r2SCAN run on tetragonal Sc6NiCu (No. 139) finished: volume per atom = 20.8 A^3/atom
r2SCAN run on Sc2IrCuIn4 (Amm2) finished: volume per atom = 20.0 A^3/atom
r2SCAN+rVV10 run on CsScP2Se2S5 (C2) finished: volume per atom = 26.7 A^3/atom
r2SCAN run on orthorhombic FeCo14Ga (No. 65) finished: volume per atom = 11.2 A^3/atom
r2SCAN+rVV10 run on RhCuSb6 (C2/m) finished: volume per atom = 25.4 A^3/atom
r2SCAN+U run on beta-NaTiP2O7 finished: volume per atom = 12.4 A^3/atom
r2SCAN run on monoclinic La2SiO5 (No. 15) finished: volume per atom = 16.3 A^3/atom
r2SCAN run on rhombohedral Zr2FeCo3 (No. 166) finished: volume per atom = 14.3 A^3/atom